Relaxed structures from a DFT study of Cu on Si's site at the C core of the Frank partial of vacancy type in SiC (P63mc)

They can include metastable forms and reference structures, such as a clean host or a free molecule. Learned potentials proposed many of the starting structures, and made any amorphous part.

The defect in the dipole's cell (C360CuSi359, charge +2, net moment 1 μB), relaxed in r2SCAN:
720
Lattice="15.9459 -19.0004 0.0069 16.0182 19.0004 0.1043 0 0 12.3107" pbc="T T T"
C 17.712 -11.621 0.038
C 15.94 -9.071 0.034
C 14.211 -6.496 0.033
C 5.346 4.946 0.035
Si 21.257 -10.861 0.06
C 21.255 -8.98 0.061
Si 19.475 -8.421 0.055
Si 24.802 -8.034 0.069
C 19.488 -6.538 0.069
Si 15.995 -5.932 0.056
Si 21.243 -5.857 0.075
C 16.048 -4.062 0.083
C 21.261 -3.993 0.091
Si 12.584 -3.362 0.064
Si 17.81 -3.436 0.096
C 17.886 -1.563 0.132
C 12.727 -1.532 0.132
Si 16.15 -0.938 0.131
Si 21.364 -0.91 0.143
C 8.956 2.851 0.12
Si 5.347 3.017 0.076
C 14.283 3.403 0.132
C 19.484 3.423 0.142
Si 10.724 3.746 0.129
Si 21.241 3.99 0.14
Si 16.027 4.056 0.131
C 10.678 5.599 0.106
Si 7.1 5.774 0.081
C 16.002 5.928 0.112
C 21.267 5.851 0.104
Si 12.454 6.375 0.107
Si 17.765 6.572 0.108
C 7.122 7.671 0.071
C 12.466 8.251 0.091
C 17.765 8.466 0.089
Si 10.66 8.687 0.085
Si 15.99 9.079 0.088
C 10.665 10.565 0.068
Si 11.031 -0.906 0.154
C 11.019 0.888 0.196
C 16.121 0.927 0.158
Si 14.388 1.545 0.157
Si 19.537 1.553 0.203
C 21.272 0.918 0.291
Si 9.213 1.017 0.273
C 8.042 -3.369 1.34
Si 7.993 -5.271 1.431
C 25.255 0.464 1.354
C 16.758 -16.741 1.524
C 13.223 -14.037 1.522
Si 15.018 -13.482 1.542
C 9.727 -11.106 1.52
Si 13.283 -10.828 1.544
C 7.948 -8.4 1.493
Si 11.524 -8.168 1.53
C 11.54 -6.287 1.535
C 6.18 -5.678 1.482
C 2.631 -2.906 1.477
Si 4.464 -2.289 1.469
Si 24.231 -1.101 1.542
C 4.355 -0.394 1.51
Si 0.751 0.335 1.495
Si 27.177 0.532 1.498
Si 2.627 2.908 1.544
C 18.599 -14.174 1.566
Si 20.378 -13.463 1.591
C 15.038 -11.566 1.558
C 20.391 -11.552 1.597
Si 18.597 -10.973 1.582
C 18.599 -9.081 1.589
C 13.272 -8.938 1.552
C 23.927 -8.739 1.608
Si 16.832 -8.45 1.579
Si 22.121 -8.293 1.604
C 16.854 -6.564 1.594
C 22.124 -6.428 1.612
Si 18.619 -5.931 1.609
Si 13.359 -5.849 1.571
Si 23.872 -5.704 1.604
C 18.658 -4.06 1.631
C 13.423 -3.998 1.604
C 23.851 -3.885 1.6
Si 15.206 -3.426 1.624
Si 20.407 -3.4 1.636
Si 9.866 -3.085 1.553
Si 25.503 -2.973 1.598
C 29.111 -2.933 1.582
C 30.873 -0.302 1.579
C 6.295 2.533 1.584
C 27.354 2.521 1.581
Si 29.172 3.029 1.604
Si 7.989 3.353 1.64
Si 23.868 3.799 1.58
C 8.028 5.246 1.627
C 23.924 5.644 1.592
C 13.362 5.835 1.648
Si 25.745 5.997 1.609
Si 9.769 6.111 1.639
Si 15.121 6.536 1.647
Si 20.409 6.508 1.64
C 9.797 7.987 1.626
Si 7.981 8.388 1.612
C 15.12 8.422 1.631
C 20.414 8.391 1.621
Si 23.99 8.71 1.606
Si 13.328 8.943 1.627
Si 18.654 9.079 1.625
C 13.321 10.841 1.611
C 18.645 10.981 1.61
Si 11.513 11.302 1.606
Si 22.206 11.405 1.604
Si 16.86 11.634 1.609
C 11.5 13.215 1.595
C 16.846 13.556 1.595
Si 13.22 14.089 1.59
Si 18.642 14.174 1.593
Si 14.968 16.757 1.58
C 15.297 -1.56 1.665
C 20.498 -1.54 1.675
C 10.025 -1.251 1.704
Si 13.577 -0.93 1.673
Si 18.742 -0.935 1.676
Cu 6.226 0.52 1.737
C 13.557 0.914 1.696
C 18.693 0.929 1.73
Si 11.822 1.493 1.719
Si 16.958 1.562 1.7
C 11.663 3.305 1.67
C 16.887 3.438 1.673
C 22.083 3.361 1.684
Si 13.404 3.986 1.667
Si 18.635 4.057 1.677
C 18.633 5.932 1.651
C 8.788 -0.27 1.857
Si 22.162 1.516 1.87
C 7.52 -0.77 2.306
Si 24.472 1.276 2.838
Si 7.238 -2.603 2.864
C 14.025 -16.688 3.038
Si 8.857 -7.878 3.03
C 8.855 -5.982 2.994
Si 5.327 -4.953 3.021
C 5.38 -2.988 2.995
C 1.678 -0.313 3.035
Si 3.508 0.328 3.03
Si 15.849 -16.086 3.061
C 15.9 -14.163 3.081
Si 17.693 -13.534 3.102
Si 12.372 -13.3 3.061
C 17.712 -11.621 3.117
C 12.38 -11.389 3.078
Si 15.937 -10.963 3.102
Si 21.257 -10.86 3.142
Si 10.635 -10.583 3.062
C 15.939 -9.071 3.112
C 21.255 -8.98 3.141
C 10.607 -8.693 3.064
Si 14.185 -8.373 3.097
Si 19.475 -8.421 3.133
Si 24.802 -8.033 3.147
C 14.211 -6.496 3.111
C 19.488 -6.537 3.146
C 24.805 -6.165 3.143
Si 15.995 -5.932 3.134
Si 10.686 -5.612 3.071
Si 26.526 -5.265 3.141
C 10.746 -3.748 3.102
Si 12.583 -3.364 3.143
Si 22.998 -3.311 3.138
C 26.498 -3.336 3.135
Si 28.158 -2.332 3.115
C 23.16 -1.416 3.111
C 28.051 -0.269 3.063
Si 29.941 0.359 3.11
C 3.556 2.27 3.078
Si 5.349 3.023 3.089
C 24.687 3.093 3.1
Si 26.533 3.323 3.127
C 5.346 4.951 3.14
C 26.593 5.244 3.147
Si 23.067 6.324 3.141
C 23.072 8.198 3.144
C 10.665 10.565 3.147
C 21.307 10.844 3.145
Si 14.177 11.554 3.147
Si 19.543 11.587 3.147
C 14.152 13.495 3.132
C 19.541 13.514 3.133
Si 15.932 14.189 3.131
C 15.904 16.12 3.121
Si 17.724 16.756 3.119
Si 21.243 -5.857 3.153
C 16.048 -4.062 3.16
C 21.261 -3.993 3.168
Si 17.81 -3.436 3.174
C 17.886 -1.563 3.209
C 12.725 -1.533 3.211
Si 11.027 -0.91 3.235
Si 16.15 -0.938 3.207
Si 21.364 -0.91 3.221
C 16.121 0.927 3.235
Si 14.388 1.545 3.231
C 8.955 2.845 3.182
C 14.283 3.403 3.209
C 19.484 3.423 3.22
Si 10.723 3.745 3.2
Si 21.241 3.99 3.218
Si 16.027 4.056 3.208
C 10.677 5.598 3.181
Si 7.1 5.775 3.157
C 16.002 5.928 3.189
C 21.267 5.851 3.182
Si 12.453 6.375 3.184
Si 17.765 6.572 3.186
C 7.122 7.671 3.153
C 12.466 8.251 3.17
C 17.765 8.466 3.167
Si 10.66 8.687 3.162
Si 21.319 8.951 3.156
Si 15.99 9.079 3.167
C 15.976 10.983 3.151
C 11.023 0.885 3.265
Si 9.222 1.011 3.349
Si 19.537 1.553 3.281
C 21.272 0.918 3.369
C 8.048 -3.395 4.436
C 25.255 0.464 4.432
Si 7.998 -5.283 4.519
Si 4.468 -2.295 4.535
Si 6.15 0.426 4.534
C 16.759 -16.741 4.601
C 18.598 -14.177 4.644
C 13.223 -14.037 4.599
Si 15.018 -13.482 4.619
C 15.038 -11.567 4.636
C 9.727 -11.106 4.597
Si 13.283 -10.828 4.621
C 13.273 -8.938 4.63
C 7.948 -8.4 4.572
Si 11.524 -8.169 4.608
C 11.541 -6.289 4.613
Si 13.36 -5.85 4.649
C 6.18 -5.682 4.561
Si 9.862 -3.073 4.637
C 2.64 -2.887 4.552
Si 24.231 -1.101 4.62
C 4.428 -0.326 4.582
Si 0.754 0.336 4.569
Si 27.177 0.532 4.576
C 6.289 2.372 4.645
Si 2.627 2.906 4.61
Si 20.375 -13.463 4.67
C 20.389 -11.553 4.681
Si 18.597 -10.973 4.662
C 18.599 -9.081 4.667
C 23.927 -8.741 4.687
Si 16.832 -8.451 4.657
Si 22.122 -8.293 4.682
C 16.854 -6.564 4.672
C 22.124 -6.429 4.69
Si 18.62 -5.931 4.687
Si 23.872 -5.704 4.682
C 18.658 -4.06 4.708
C 13.424 -3.999 4.682
C 23.851 -3.885 4.678
Si 15.207 -3.426 4.702
Si 20.407 -3.4 4.714
Si 25.503 -2.972 4.676
C 29.112 -2.932 4.66
C 15.299 -1.56 4.742
Si 13.579 -0.93 4.75
C 30.876 -0.302 4.658
C 27.354 2.521 4.659
Si 29.172 3.029 4.681
Si 8.013 3.32 4.71
C 11.662 3.304 4.745
Si 23.868 3.799 4.658
Si 13.404 3.986 4.744
C 8.016 5.217 4.702
C 23.924 5.644 4.669
C 13.362 5.834 4.726
C 18.633 5.932 4.728
Si 25.745 5.997 4.687
Si 9.77 6.101 4.715
Si 15.121 6.536 4.725
Si 20.409 6.508 4.718
C 9.794 7.98 4.703
Si 7.981 8.386 4.69
C 15.12 8.422 4.709
C 20.414 8.391 4.699
Si 23.99 8.71 4.684
Si 13.328 8.943 4.705
Si 18.654 9.079 4.703
C 13.321 10.841 4.689
C 18.645 10.981 4.689
Si 11.513 11.302 4.684
Si 22.206 11.403 4.682
Si 16.861 11.636 4.687
C 11.501 13.216 4.674
C 16.85 13.562 4.673
Si 13.221 14.09 4.668
Si 18.647 14.18 4.669
Si 14.969 16.758 4.657
C 20.498 -1.54 4.752
C 10.009 -1.23 4.795
Si 18.742 -0.935 4.753
C 13.56 0.914 4.771
C 18.693 0.929 4.807
Si 11.825 1.492 4.792
Si 16.958 1.562 4.777
C 16.886 3.438 4.751
C 22.083 3.361 4.762
Si 18.635 4.057 4.754
C 8.812 -0.187 4.934
Si 22.162 1.517 4.948
C 7.453 -0.678 5.226
Si 7.221 -2.558 5.898
Si 24.472 1.276 5.916
C 14.026 -16.688 6.116
Si 15.849 -16.086 6.138
Si 12.372 -13.3 6.139
Si 10.635 -10.583 6.139
C 10.608 -8.694 6.142
Si 8.858 -7.88 6.11
C 8.859 -5.987 6.075
Si 10.687 -5.61 6.148
Si 5.33 -4.95 6.096
C 5.375 -2.973 6.067
C 1.691 -0.311 6.112
C 28.052 -0.269 6.14
Si 3.499 0.342 6.123
C 15.899 -14.164 6.159
Si 17.691 -13.536 6.179
C 17.71 -11.623 6.194
C 12.38 -11.389 6.156
Si 15.936 -10.964 6.18
Si 21.259 -10.863 6.219
C 15.94 -9.071 6.19
C 21.256 -8.982 6.219
Si 14.185 -8.374 6.175
Si 19.476 -8.423 6.211
Si 24.802 -8.034 6.225
C 14.212 -6.497 6.189
C 19.489 -6.539 6.224
C 24.806 -6.166 6.221
Si 15.996 -5.933 6.212
Si 21.244 -5.857 6.23
Si 26.526 -5.265 6.219
C 16.049 -4.062 6.238
C 21.261 -3.994 6.246
C 10.748 -3.744 6.178
Si 12.586 -3.363 6.221
Si 22.998 -3.311 6.215
C 26.498 -3.336 6.213
Si 28.159 -2.332 6.193
C 23.16 -1.416 6.189
Si 29.942 0.36 6.188
C 3.551 2.267 6.158
Si 5.338 2.981 6.181
C 24.687 3.093 6.178
Si 26.532 3.323 6.204
C 5.357 4.909 6.203
C 26.592 5.244 6.225
Si 7.104 5.761 6.233
Si 23.067 6.324 6.218
C 7.122 7.66 6.229
C 23.072 8.198 6.222
C 12.465 8.25 6.247
C 17.765 8.466 6.245
Si 10.659 8.685 6.24
Si 21.319 8.951 6.234
Si 15.99 9.08 6.244
C 10.665 10.563 6.225
C 21.307 10.845 6.224
C 15.977 10.985 6.229
Si 14.177 11.554 6.224
Si 19.544 11.589 6.224
C 14.153 13.496 6.21
C 19.543 13.519 6.21
Si 15.934 14.191 6.209
C 15.908 16.123 6.198
Si 17.727 16.758 6.198
Si 17.811 -3.436 6.251
C 17.886 -1.564 6.286
C 12.731 -1.533 6.29
Si 11.038 -0.906 6.313
Si 16.151 -0.938 6.285
Si 21.364 -0.91 6.298
C 11.046 0.89 6.348
C 16.122 0.927 6.312
Si 14.389 1.545 6.308
C 8.957 2.842 6.267
C 14.282 3.403 6.286
C 19.483 3.423 6.298
Si 10.729 3.746 6.279
Si 21.241 3.99 6.296
Si 16.027 4.056 6.286
C 10.677 5.596 6.259
C 16.002 5.928 6.267
C 21.267 5.851 6.259
Si 12.455 6.375 6.262
Si 17.765 6.573 6.264
C 21.271 0.918 6.447
Si 9.252 1.015 6.421
Si 19.536 1.553 6.359
C 8.042 -3.367 7.496
C 25.255 0.464 7.51
C 7.947 -8.401 7.649
C 6.182 -5.675 7.638
Si 7.997 -5.269 7.588
C 2.641 -2.885 7.631
Si 4.468 -2.297 7.619
Si 0.757 0.337 7.649
C 16.76 -16.741 7.679
C 18.599 -14.179 7.721
C 13.222 -14.037 7.677
Si 15.017 -13.482 7.697
Si 20.38 -13.481 7.745
C 15.037 -11.567 7.714
C 9.726 -11.106 7.675
Si 18.598 -10.979 7.738
Si 13.282 -10.828 7.699
C 18.601 -9.085 7.745
C 13.273 -8.938 7.707
Si 16.833 -8.452 7.734
Si 11.524 -8.168 7.686
C 16.855 -6.566 7.75
C 11.542 -6.287 7.69
Si 13.36 -5.85 7.727
Si 9.862 -3.071 7.71
C 29.113 -2.931 7.737
Si 24.231 -1.101 7.697
C 4.431 -0.324 7.668
C 30.88 -0.301 7.735
Si 27.177 0.532 7.653
C 6.292 2.355 7.733
C 27.355 2.521 7.736
Si 2.623 2.908 7.696
Si 23.868 3.799 7.736
C 23.924 5.644 7.747
Si 13.222 14.09 7.746
Si 18.648 14.18 7.748
Si 14.97 16.758 7.735
C 20.394 -11.566 7.752
C 23.927 -8.743 7.763
Si 22.123 -8.293 7.759
C 22.125 -6.429 7.767
Si 18.62 -5.932 7.764
Si 23.872 -5.704 7.76
C 18.658 -4.06 7.786
C 13.425 -3.999 7.759
C 23.851 -3.885 7.756
Si 15.208 -3.426 7.78
Si 20.407 -3.4 7.792
Si 25.503 -2.972 7.753
C 15.302 -1.56 7.82
C 20.498 -1.54 7.83
Si 13.584 -0.93 7.828
Si 18.742 -0.935 7.831
Si 6.138 0.431 7.754
Si 29.172 3.029 7.759
Si 8.021 3.321 7.796
C 11.664 3.307 7.825
C 16.886 3.437 7.829
C 22.083 3.361 7.84
Si 13.406 3.987 7.822
Si 18.635 4.057 7.832
C 8.015 5.214 7.782
C 13.362 5.835 7.804
C 18.633 5.932 7.806
Si 25.745 5.997 7.765
Si 9.772 6.1 7.794
Si 15.121 6.537 7.803
Si 20.408 6.508 7.796
C 9.794 7.979 7.781
Si 7.98 8.383 7.767
C 15.12 8.422 7.786
C 20.414 8.391 7.777
Si 23.99 8.71 7.762
Si 13.328 8.943 7.783
Si 18.654 9.08 7.78
C 13.321 10.841 7.766
C 18.646 10.983 7.766
Si 11.513 11.301 7.761
Si 22.207 11.406 7.759
Si 16.862 11.637 7.765
C 11.501 13.215 7.751
C 16.851 13.563 7.751
C 10.015 -1.231 7.868
C 13.568 0.914 7.852
C 18.692 0.929 7.886
Si 11.837 1.496 7.874
Si 16.957 1.562 7.855
C 8.818 -0.208 7.99
Si 22.162 1.516 8.025
C 7.478 -0.689 8.308
Si 7.225 -2.561 8.981
Si 24.472 1.276 8.994
C 8.857 -5.981 9.148
C 5.377 -2.97 9.146
C 14.026 -16.688 9.193
Si 15.849 -16.086 9.218
C 15.899 -14.164 9.236
Si 12.372 -13.3 9.217
C 12.38 -11.389 9.234
Si 10.635 -10.583 9.217
C 10.607 -8.693 9.219
Si 8.857 -7.877 9.185
Si 10.687 -5.609 9.224
Si 5.331 -4.949 9.176
C 1.691 -0.311 9.192
C 28.052 -0.269 9.217
Si 3.494 0.346 9.223
C 3.55 2.268 9.24
Si 17.691 -13.536 9.258
C 17.71 -11.623 9.271
Si 15.936 -10.964 9.257
Si 21.259 -10.863 9.294
C 15.94 -9.071 9.267
C 21.256 -8.983 9.294
Si 14.185 -8.374 9.252
Si 19.476 -8.423 9.288
Si 24.802 -8.034 9.302
C 14.212 -6.497 9.267
C 19.489 -6.539 9.302
C 24.806 -6.166 9.298
Si 15.996 -5.933 9.289
Si 21.244 -5.857 9.308
Si 26.526 -5.265 9.296
C 16.049 -4.062 9.316
C 21.261 -3.994 9.324
C 10.747 -3.743 9.252
Si 12.585 -3.362 9.297
Si 17.811 -3.436 9.329
Si 22.998 -3.311 9.293
C 26.498 -3.336 9.29
Si 28.159 -2.332 9.27
C 23.16 -1.416 9.267
Si 29.942 0.36 9.265
C 8.956 2.842 9.349
Si 5.335 2.983 9.281
C 24.687 3.093 9.255
Si 26.533 3.323 9.282
C 5.357 4.909 9.281
C 26.592 5.244 9.303
C 10.677 5.597 9.338
Si 7.104 5.762 9.314
C 16.002 5.928 9.345
C 21.267 5.851 9.337
Si 23.067 6.324 9.296
Si 12.455 6.375 9.34
Si 17.765 6.573 9.342
C 7.122 7.66 9.306
C 23.072 8.198 9.3
C 12.465 8.25 9.325
C 17.765 8.466 9.322
Si 10.659 8.685 9.318
Si 21.319 8.952 9.311
Si 15.99 9.08 9.322
C 10.665 10.563 9.302
C 21.307 10.846 9.301
C 15.977 10.985 9.306
Si 14.177 11.554 9.302
Si 19.544 11.59 9.302
C 14.154 13.497 9.287
C 19.544 13.52 9.288
Si 15.934 14.192 9.288
C 15.908 16.123 9.276
Si 17.727 16.758 9.28
C 17.887 -1.564 9.365
C 12.732 -1.533 9.365
Si 11.04 -0.905 9.39
Si 16.152 -0.938 9.364
Si 21.364 -0.91 9.376
C 11.044 0.891 9.421
C 16.122 0.927 9.392
Si 14.389 1.545 9.39
Si 19.536 1.553 9.436
C 14.282 3.403 9.365
C 19.483 3.423 9.375
Si 10.73 3.746 9.359
Si 21.241 3.99 9.373
Si 16.027 4.056 9.364
C 21.271 0.918 9.524
Si 9.25 1.016 9.504
C 8.045 -3.374 10.571
C 25.255 0.464 10.587
C 7.948 -8.399 10.726
C 6.182 -5.677 10.715
Si 7.997 -5.272 10.665
C 2.641 -2.885 10.711
Si 4.469 -2.293 10.704
Si 0.752 0.337 10.73
Si 27.177 0.532 10.73
C 16.759 -16.74 10.757
C 18.598 -14.176 10.798
C 13.223 -14.037 10.755
Si 15.018 -13.482 10.775
Si 20.375 -13.465 10.821
C 15.038 -11.567 10.791
C 20.39 -11.554 10.823
C 9.726 -11.106 10.753
Si 18.597 -10.974 10.814
Si 13.283 -10.828 10.777
C 18.599 -9.082 10.822
C 13.272 -8.938 10.785
C 23.927 -8.741 10.84
Si 16.832 -8.451 10.812
Si 22.122 -8.293 10.837
Si 11.524 -8.168 10.763
C 16.854 -6.564 10.827
C 22.124 -6.429 10.845
C 11.541 -6.288 10.766
Si 18.62 -5.931 10.842
Si 13.36 -5.849 10.804
Si 23.872 -5.704 10.837
C 13.424 -3.998 10.836
C 23.851 -3.885 10.833
Si 9.862 -3.07 10.785
Si 25.503 -2.972 10.831
C 29.112 -2.932 10.814
Si 24.231 -1.101 10.775
C 4.426 -0.32 10.757
C 30.875 -0.302 10.811
C 6.288 2.371 10.825
C 27.355 2.521 10.814
Si 2.626 2.908 10.785
Si 29.172 3.029 10.837
Si 23.868 3.799 10.813
C 23.924 5.644 10.825
Si 25.745 5.997 10.842
Si 7.98 8.386 10.845
Si 23.99 8.711 10.839
C 13.321 10.841 10.843
C 18.646 10.982 10.843
Si 11.513 11.302 10.838
Si 22.207 11.406 10.837
Si 16.862 11.637 10.842
C 11.501 13.216 10.828
C 16.851 13.563 10.829
Si 13.221 14.09 10.823
Si 18.648 14.181 10.827
Si 14.969 16.758 10.814
C 18.658 -4.06 10.864
Si 15.207 -3.426 10.857
Si 20.407 -3.4 10.869
C 15.3 -1.56 10.898
C 20.498 -1.54 10.908
C 10.017 -1.229 10.938
Si 13.581 -0.93 10.907
Si 18.742 -0.935 10.91
C 13.559 0.914 10.933
Si 16.958 1.562 10.934
Si 8.017 3.324 10.884
C 11.662 3.306 10.905
C 16.886 3.438 10.906
C 22.083 3.361 10.917
Si 13.404 3.986 10.901
Si 18.635 4.057 10.91
C 8.015 5.218 10.861
C 13.362 5.835 10.882
C 18.633 5.933 10.884
Si 9.771 6.102 10.874
Si 15.121 6.536 10.88
Si 20.409 6.508 10.873
C 9.794 7.98 10.859
C 15.12 8.422 10.863
C 20.414 8.392 10.854
Si 13.328 8.943 10.86
Si 18.654 9.079 10.858
Si 6.113 0.459 10.967
C 18.693 0.929 10.964
Si 11.823 1.494 10.958
C 8.818 -0.198 11.055
Si 22.162 1.516 11.103
C 7.472 -0.693 11.356
Si 7.22 -2.56 12.048
Si 24.472 1.276 12.071
C 8.856 -5.982 12.227
C 5.376 -2.98 12.223
C 14.025 -16.688 12.271
Si 15.849 -16.086 12.296
C 15.9 -14.163 12.314
Si 17.693 -13.534 12.336
Si 12.372 -13.3 12.294
C 12.38 -11.389 12.311
Si 15.936 -10.963 12.335
Si 10.635 -10.582 12.294
C 10.607 -8.693 12.297
Si 14.185 -8.373 12.33
Si 8.857 -7.878 12.263
Si 10.686 -5.611 12.301
Si 5.329 -4.948 12.252
C 10.747 -3.747 12.327
Si 28.158 -2.332 12.348
C 23.16 -1.416 12.344
C 1.675 -0.313 12.266
C 28.051 -0.269 12.295
Si 3.499 0.333 12.319
Si 29.941 0.359 12.343
C 3.556 2.271 12.322
C 24.687 3.093 12.333
C 24.805 -6.165 12.376
Si 26.526 -5.265 12.373
Si 22.999 -3.311 12.371
C 26.498 -3.336 12.368
Si 26.533 3.323 12.36
C 26.593 5.244 12.38
Si 23.067 6.325 12.374
C 23.072 8.199 12.377
Si 21.319 8.952 12.389
C 21.307 10.845 12.378
C 15.976 10.983 12.383
Si 14.177 11.554 12.379
Si 19.544 11.589 12.38
C 14.152 13.495 12.365
C 19.542 13.516 12.366
Si 15.932 14.19 12.366
C 15.905 16.121 12.354
Si 17.725 16.756 12.361
